Simulation summary

r2SCAN+rVV10 gives a shorted capacitor of (0001)-oriented wurtzite-type GaN with (001)-oriented, SrO-terminated SrNbO3 electrodes (film thickness 8 cation planes, cubic perovskite SrNbO3 electrodes strained to the film, sharp interfaces, single domain) (remark: not checked against measurements) a mean bulk cation–anion polar displacement along the out-of-plane direction of 0.64 Å.